First-principles data

compound, space group, system, method, remark, ΔE_sub [eV]
Sc4CSb2, I4/mmm, "Pb substituting for Sb, 1 in 10", PET-OMAD-S (machine-learned potential), -, 0.8
In5AgAuNi5, Cm, "Cu_Ni (site 1 of 3), 1 out of 15", r2SCAN, -, 0.2
TiBi2O5, Cmc21, "S_O (1-fold site), 1 out of 20", PBEsol, -, 2.6
plumboselite (Pb3SeO5), Cmc21, "In_Se, 1 out of 4", r2SCAN, doubtful: it includes the strain energy of another functional's geometry, 0.5
Mo2TiS6, Cm, "Bi_Mo (site 2 of 2), 1 out of 6", rVV10, -, 4.0
Sr2CuO3, Immm, "Gd substituting for Sr, 1 in 10", MACE-MPA-0 (machine-learned potential), -, -1.8
Zr2Ti2VN5, R-3m, "Sn substituting for Zr, 1 in 8", PBEsol, "doubtful: the cells may differ in a second way, such as a distortion that only some of them made, so their differences needn't come from the stated change", 6.3
Mn2WSi, Fm-3m, "Ta_W, 1 out of 8", PBEsol, -, -0.5
W2Ba3O9, R-3c, "Se_W, 1 out of 4", HSE06, doubtful, 6.7
AuMgCa4, F-43m, "Cu_Mg, 1 out of 4", r2SCAN, -, 0.7
Nb10Ti, C2/m, "Mo_Nb (site 1 of 5), 1 out of 30", r2SCAN, -, -0.2
Al4Ni2PtCo, P4mm, "Ir_Co, 1 out of 4", MS-B86bl, doubtful: it includes the strain energy of another functional's geometry, -0.6
AuCrSe4, P2/m, "Mo_Cr, 1 out of 4", PBEsol, -, 0.8
Ni5B3, Fmmm, "Zn_Ni (4-fold site), 1 out of 20", BEEF-vdW, doubtful: it includes the strain energy of another functional's geometry, 1.2
SnAlV6, Pm-3, "In_Al, 1 out of 4", optB86b-vdW, doubtful: it includes the strain energy of another functional's geometry, 0.9
SnYF7, P21, "Er_Y, 1 out of 4", PBEsol, -, 0.9
tetragonal HfSrO3, -, "W_Hf, 1 out of 6", HSE06, doubtful: it includes the strain energy of another functional's geometry, 6.2
Nb2C, P-3m1, "Au_Nb, 1 out of 18", optB88-vdW, doubtful: it includes the strain energy of another functional's geometry, 2.1
CdMgGe2P4, I-4, "Ag_Cd, 1 out of 5", r²SCAN+rVV10, -, 1.3
Ga4CuNi, Fmmm, "Zn_Ni, 1 out of 4", r2SCAN, -, 1.1
In2Al3BAs6, Cm, "Ga substituting for In (site 2 of 2), 1 in 6", r2SCAN, -, -0.3
Ir2Ba4O9, P-3m1, "As_O (6-fold site), 1 out of 18", r2SCAN, -, 3.7
Zn5Ba, Cmcm, "Au_Zn (site 2 of 3), 1 out of 20", r²SCAN+D4, -, -0.5
Ti2PS2, R-3m, "Hf substituting for Ti, 1 in 14", MACE-MPA-0 (machine-learned potential), doubtful: it includes the strain energy of another functional's geometry, -0.6
In3AuPd12, P4/mmm, "Zn_In (site 2 of 2), 1 out of 6", PET-MAD-S 1.6 (machine-learned potential), -, 0.7
AlSiCN, P3m1, "Sn_Si, 1 out of 18", r²SCAN+D3(BJ)-ATM, doubtful: it includes the strain energy of another functional's geometry, 3.3
Y6As2PTe3, P-1, "Se substituting for Te (site 2 of 2), 1 in 9", PBEsol, -, -0.7
CsIO3, Pmn21, "N_O (5-fold site), 1 out of 18", optB88-vdW, doubtful: it includes the strain energy of another functional's geometry, 4.3
AlPd3Pt4, C2/m, "Cd_Al, 1 out of 4", optB86b-vdW, doubtful: it includes the strain energy of another functional's geometry, 2.1
MoTaS4, R3m, "Sb_Ta, 1 out of 4", rVV10, -, 4.7
Mo13Nb3, Amm2, "Mn_Mo (site 6 of 7), 1 out of 26", r2SCAN, -, 1.0
AlGa3TeSe3, P3m1, "Br_Te (next to 3 Al), 1 out of 6", mBEEF, doubtful: it includes the strain energy of another functional's geometry, 1.0